Simulation summary

According to r²SCAN, SrMg3Pd in P21/m has a hyperbolic bandwidth of 0.00 eV and a mean interband ε″ (800–2500 nm) of 45.

At the r2SCAN+U level, Ca2MnGaO5 in Ima2 shows an O 2p electron count per atom (filled states) of 5.2 and an occupied O 2p band center relative to the Fermi level of -3.57 eV.